compound; symmetry; functional; result; experiment
GeWO4; Pmmn; HSE06 hybrid DFT; computed least direct gap 4.53 eV; -
KPdTlAs2; Cmcm; r²SCAN+rVV10; net moment 0.00 μB/atom; -
Pd2BeZn; P4/mmm; DFT (PBEsol); net moment 0.00 μB/atom; -
PI3; P63; r²SCAN+rVV10; "density 4.33 g/cm³; energy above competing phases 12 meV/atom; cohesive energy 2.03 eV/atom"; density = 4.18 g/cm³ (hexagonal, X-ray density)